Calculated properties

When polar orthorhombic (Pca21) HfO2 with Be on 3.12% of the cation sites and compensating vacancies on 1.56% of the O sites ((111) film at 0% biaxial strain, one quasi-random Hf31BeO63 cell, lowest unconstrained path found for polarization reversal in 32 formula units) is calculated with HSE06 on r²SCAN+rVV10 geometries (remark: not checked against measurements), the switching barrier is 45.1 meV per formula unit.